1T-S$_2$Sn was studied in HSE06 hybrid DFT, where its calculated minimum direct energy gap equals 2.74 eV, its calculated electronic band gap E$_g$ with SOC included equals 2.32 eV and its calculated smallest same-k valence-to-conduction gap with SOC equals 2.74 eV. In experiments on it, the smallest direct gap is 2.88 eV (CdI2 type (C6), direct transition, optical absorption) and the band gap is 2.22 eV (hexagonal, 300 K). Within HSE06 hybrid DFT, α-quartz-type GaAsO4 [P3121] is found to have a calculated minimum direct energy gap of 5.49 eV and a calculated electronic band gap E$_g$ with SOC included of 5.41 eV. Br$_2$HPu [P6$_3$/mmc, #194] was studied in HSE06 hybrid DFT, where its calculated minimum direct energy gap equals 3.15 eV. FPSrZn [P4/nmm, #129] was studied in r2SCAN meta-GGA, where its calculated minimum direct energy gap equals 1.19 eV. Within HSE06 hybrid DFT, Ba$_3$CdIrO$_6$ [R-3c, #167] is found to have a calculated minimum direct energy gap of 1.45 eV. Within HSE06 hybrid DFT, Bi$_2$O$_{10}$SeTe$_2$ [C2/c, #15] is found to have a calculated minimum direct energy gap of 4.97 eV, a calculated electronic band gap E$_g$ with SOC included of 4.50 eV and a calculated smallest same-k valence-to-conduction gap with SOC of 4.58 eV. RbLiAl2Cl8 (rubidium lithium aluminum chloride) [R-3] was studied in HSE06 hybrid DFT, where its calculated minimum direct energy gap equals 7.08 eV and its calculated electronic band gap E$_g$ with SOC included equals 7.03 eV. Within HSE06 hybrid DFT, Cl$_3$FMn$_2$ [C2/m, #12] is found to have a calculated minimum direct energy gap of 4.94 eV. Br$_6$Rb$_2$SnTl$_2$ [C2/m, #12] was studied in r²SCAN+rVV10, where its calculated minimum direct energy gap equals 2.81 eV and its calculated electronic band gap E$_g$ with SOC included equals 2.52 eV. PdP2S6 [C2] was studied in HSE06 hybrid DFT, where its calculated minimum direct energy gap equals 1.51 eV and its calculated electronic band gap E$_g$ with SOC included equals 1.27 eV. K3Na(SO3)2 [P-3m1] was studied in r2SCAN meta-GGA, where its calculated minimum direct energy gap equals 5.34 eV. Within r²SCAN+rVV10, Br$_4$KNa$_2$Rb [P2/m, #10] is found to have a calculated minimum direct energy gap of 4.83 eV.